Calculated properties

With MGGAC, we obtain for InKO2 in P6_3/mmc (remark: doubtful) a hole effective mass (harmonic mean over directions) of 1.814 m0.